DFT results

| formula | symmetry | case | theory | remark | result |
|---|---|---|---|---|---|
| half-Heusler CoNbGe | - | (110) surface, 10.0 Å thick | r²SCAN | - | surface energy σ 2.66 J/m^2 |
| K2HgTe2 | C2/m | - | r²SCAN | - | formation energy from the elements -0.88 eV atom⁻¹ |
| indium gallium aluminum phosphide InGa2AlP4 | P3m1 | (11-20) surface, 7.8 Å thick | HISS | - | computed minimum direct band gap 2.887 eV |
| V-Cr-Al compound VCr4Al | P4/mmm | (101) surface, 5.5 Å thick | PBEsol | - | density of states N(E) averaged over approximately E_F ± 0.2 eV 0.900 states/eV per atom; spin polarization near the Fermi level 4.37 %; maximum local spin moment 0.471 Bohr magnetons |
| Ba-Pd-Au compound BaPd2Au | R-3m | (11-20) surface, 6.9 Å thick | HSE06 | doubtful: it includes the strain energy of another functional's geometry | surface energy σ 0.80 J/m^2 |
| Mg-La-Cu compound Mg4LaCu | P-62m | V_Mg[0] center (next to 2 Cu, 2 La and 8 Mg), 54 atoms per supercell | LDA | - | density of states N(E) averaged over approximately E_F ± 0.4 eV 0.631 states/eV per atom |
| Y4Se3S | Pm-3m | - | MS1 | - | density of states N(E) averaged over approximately E_F ± 0.4 eV 0.484 states/eV per atom |
| tantalum tin oxide Ta2SnO6 | C2/m | (110) surface, 10.6 Å thick | r²SCAN+rVV10 | - | surface energy σ 0.76 J/m^2 |
| SnGe4Se4Te | Cm | Te_i[0] center, 30 atoms per supercell | PBEsol | - | greatest distance moved by any host atom 1.289 angstrom |
| PtSn4-type Sn4Ir | - | (010) surface, 5.7 Å thick | r²SCAN | - | surface energy σ 0.60 J/m^2 |
| Mn2FePdCoNi | I4mm | - | r²SCAN | - | computed E_g 0.00 eV |
| Cu2GeSeTe2 | Cm | Zn_Cu center, sublattice concentration 1/12 | HSE06 | - | computed largest energy gap near the Fermi level 0.414 eV; computed energy separation between the highest filled and lowest empty states 0.000 eV |